First-principles data

Calculations on BiSbTe4 (Cm) (temperature: 600, bands: hse06, carriers: electrons, doping: 19) with AMSET without the carriers' screening of phonons (r2SCAN's bands fitted to HSE06's, with spin-orbit coupling) yield an AMSET electron drift mobility at T = 600 K of 97 cm²/(V s), an electron mobility μ_e at 600 K along the second-highest-mobility axis (AMSET) of 87 cm²/(V s), a ratio of POP to total scattering rate for electrons in the pristine crystal at T = 600 K of 92 %, an electron POP scattering rate at 600 K (undoped crystal) of 69.2 per ps, an electron drift mobility μ computed using AMSET at a carrier density of 10¹⁹ cm⁻³ and 600 K of 84 cm²/(V s) and a σ (AMSET, n_e = 10¹⁹ cm⁻³, T = 600 K) of 137 S/cm. With AMSET without the carriers' screening of phonons (r2SCAN's bands fitted to HSE06's, with spin-orbit coupling), we obtain for Cs2NaSn3Sb3 (P3m1, No. 156) (temperature: 600, bands: hse06, carriers: electrons, doping: 19) an AMSET electron drift mobility at T = 600 K of 66 cm²/(V s), an electron mobility μ_e at 600 K along the second-highest-mobility axis (AMSET) of 86 cm²/(V s), a ratio of POP to total scattering rate for electrons in the pristine crystal at T = 600 K of 86 %, an electron POP scattering rate at 600 K (undoped crystal) of 64.9 per ps, an electron drift mobility μ computed using AMSET at a carrier density of 10¹⁹ cm⁻³ and 600 K of 55 cm²/(V s) and a σ (AMSET, n_e = 10¹⁹ cm⁻³, T = 600 K) of 88 S/cm.